DFT results

A Zn atom (bonded to 4 O; 3.39 Å from the defect) at interstitial H (charge -1; as a hydroxyl; nearest metals Ga at 2.7 Å, In at 2.8 Å, In at 2.8 Å, Zn at 2.9 Å and In at 2.9 Å) in non-crystalline InGaZnO₄ was studied in HSE06 on r2SCAN geometries (remark: such values missed their lab check; a learned potential made the glass; it may ionize in a larger cell; metals trap two of the electrons, and in HSE06 such forms are almost never as stable as charge +1), where its ⁶⁷Zn quadrupolar coupling constant C_Q equals 17.5 MHz.